DFT results

Crystal; Symmetry; Case; Method; Remark; Result
InGaZnO4 (amorphous, low density, 4.75 g/cm³); -; "Ga atom (bonded to 4 O; 2.35 Å from the defect) at two interstitial H from a split H2 (charge 0; as one H on metal and a hydroxyl; the metals nearest to either H are Zn at 1.9 Å, In at 1.9 Å, Ga at 2.4 Å, In at 2.5 Å and Zn at 3.2 Å)"; HSE06 on r²SCAN geometries; "such values missed their lab check; a learned potential made the glass"; quadrupole coupling C_Q of ⁷¹Ga -19.4 MHz
the reaction SiH2I2* → SiHI2* + H* on Co/Si-terminated CoSi(100) precovered with 3.2 Me-amd per nm²; -; 1.56 nm² cell, Me-amd: N,N'-dimethylacetamidinate; RPBE//rev-vdW-DF2; "the layer rearranges into a lower form than its reference; the layer has a lower arrangement that the search missed; the barrier may be too low, as DFT didn't follow the whole path"; reverse activation barrier from the separately adsorbed products 1.65 eV
beta-gallium sesquioxide; -; complex of a Be dopant on a Ga site and a S dopant on an O site, charge -1, on the Ga site with 4 O at 1.84 to 1.87 Å and the O site with 3 Ga at 1.84 to 1.94 Å, atom: Ga with 5 O at 1.94 to 2.11 Å and 1 S at 2.26 Å, 2.3 Å from the defect; HSE06 ΔSCF on r²SCAN geometries; such values missed their lab check, which had only other elements; "core-level Ga 2p binding-energy shift (relative to the same site in the perfect crystal) -0.48 eV; core-level Ga 2p binding-energy shift (relative to the mean over Ga's sites in the perfect crystal) -0.52 eV"
a bilayer of ZrSSe (Se-Zr-S from the bottom) on ZrSSe (S-Zr-Se from the bottom) in AbC AcB stacking; -; sites lettered from the bottom, anions in capitals; r²SCAN+rVV10; not checked against measurements; "valence band maximum relative to the vacuum above (at Γ) -6.129 eV; share of the valence band maximum on layer 1 from the bottom 76 %; share of the valence band maximum on layer 2 from the bottom 24 %; conduction band minimum relative to the vacuum above (at M) -5.136 eV; share of the conduction band minimum on layer 1 from the bottom 1 %; share of the conduction band minimum on layer 2 from the bottom 99 %"
amorphous In-Ga-Zn oxide (In:Ga:Zn = 5:1:3); -; "O atom (bonded to 2 In and 2 Zn; 2.85 Å from the defect) at an O vacancy holding two H (charge +2; as one H on metal and a hydroxyl; the missing O was bonded to 2 In and 2 Zn; nearest metals In at 1.9 Å, Zn at 2.1 Å, Zn at 2.2 Å, In at 2.6 Å and Zn at 3.7 Å)"; HSE06 on r²SCAN geometries; "such values missed their lab check; a learned potential made the glass"; quadrupole coupling C_Q of ¹⁷O 4.20 MHz
α-cristobalite SiO2(101) bearing 4.9 single silanols per nm², after substitution of 1.2 OH per nm² by Cl; -; cell area 1.63 nm²; HSE06//r²SCAN+rVV10; -; "highest occupied level of the slab's upper half (relative to vacuum) -9.22 eV; lowest unoccupied level of the slab's upper half (relative to vacuum) -1.43 eV"
HCOOH* dissociation into CHOH* + O* on the Rh(211) surface at an acac coverage of 1.7 nm⁻²; -; 1.78 nm² cell, acac: acetylacetonate; harmonic transition-state theory on rev-vdW-DF2; "this method missed its lab check on clean surfaces' barriers; any barrier to entering the layer is left out"; log10 of the reaction probability per collision from the gas (300 °C, if the layer doesn't block it) -4.6
2H-MoSe2 (P63/mmc) with Ru on 4.17% of the Mo sites (6.7×10²⁰ cm⁻³); -; bulk layered crystal, periodic array of neutral dopants, at the undoped r2SCAN+rVV10 lattice, site symmetry mm2, no spin-orbit coupling; LAK on r²SCAN+rVV10 geometries; "not checked against measurements; another form is close in energy, and other methods may prefer it; one dopant per cell can't show mixed charge states"; number of free carriers per dopant in the host's bands 0.00
fluorinated MgO(111), with 13.1 F per nm²; -; reaction Mg* + F* + SiCl4(g) → MgCl* + SiFCl3(g) at a top Mg atom (originally bonded to 3 O and 3 F), cell area 1.22 nm²; ωB97M-V//r²SCAN+rVV10; not checked against measurements; reaction energy of the ligand's uptake 0.14 eV
fluorinated α-Al2O3(0001), with 15.3 bridging F per nm², then modified (O replaced by 2 F: 0.7 per nm²); -; recoil ejection of AlF from the surface, one trajectory at a recoil energy of 13.75 eV, collective outward-normal kick to AlF including bridging ligands, 2 Al-O, 3 Al-F and 1 F-Al surface bonds, Al 3.50 Å below the highest atom, 1.37 nm² cell, 0 K, departing species defined as the kicked atoms and any ligands hanging on them, excluding any that split off; r²SCAN molecular dynamics; may be off, as the trajectory didn't conserve energy well; "force pulling the departing fragment back (at 81.6 fs) 3.16 eV/Å; force pulling the departing fragment back (at 102.02 fs) 1.81 eV/Å; force pulling the departing fragment back (at 131.64 fs) -1.13 eV/Å; force pulling the departing fragment back (at 165.58 fs) 0.30 eV/Å; force pulling the departing fragment back (at 365.52 fs) 0.00 eV/Å"
tetragonal AlGaSb2; P-4m2; Co interstitial, ordered alloy, elemental reference states for all atomic chemical potentials; rev-vdW-DF2 with HSE06 band edges; "a lower state may be missing; not checked against measurements"; "formation energy with Fermi level in mid gap 2.03 eV; most stable charge with Fermi level in mid gap 1 e"
Ta(CH3O)5(NH2)* dissociation into Ta(CH3O)4(NH2)* + CH3O* on the nitrogen-terminated (10-11) surface of ε-TaN; -; -; harmonic transition-state theory on optB88-vdW//rev-vdW-DF2; "the same calculation in rev-vdW-DF2 missed its lab check on barriers; a bond is so stretched that an adsorbate may be little more than its pieces; an earlier saddle may be higher; no saddle was found on the path"; log10 of the backward rate constant in s⁻¹ (300 °C, per site at unit coverages) -6.8